DFT results

Mo(N(CH3)2)4 adsorbed on a (110)-oriented, silicon-terminated Mo5Si3 substrate; optB88-vdW//rev-vdW-DF2 (remark: the same calculation in rev-vdW-DF2 missed its lab check on binding energies; some starts fell apart, so it may be short-lived); harmonic free energy of adsorption at 10 Pa (200 °C) -0.78 eV; harmonic free energy of adsorption at 10 Pa (300 °C) -0.42 eV; harmonic free energy of adsorption at 10 Pa (400 °C) -0.07 eV
fluorite CaF2, Nb incorporated on the Ca sublattice; r2SCAN with HSE06 band edges; highest stable charge 3 e; lowest stable charge -1 e